Computed values

According to r2SCAN+SOC, Ba<sub>2</sub>AuIn<sub>4</sub>Ge<sub>3</sub> in P-4m2, no. 115 has an electronic DOS in a window of about ±0.4 eV centered on the Fermi energy of 0.356 states/eV per atom.
According to HSE06 hybrid DFT, the neutral silver vacancy (V<sub>Ag</sub>) (site 4 of 4) in Ag<sub>7</sub>Cu<sub>2</sub> in C2/m, no. 12 (27 atoms per supercell) has an electronic DOS in a window of about ±0.4 eV centered on the Fermi energy of 0.224 states/eV per atom.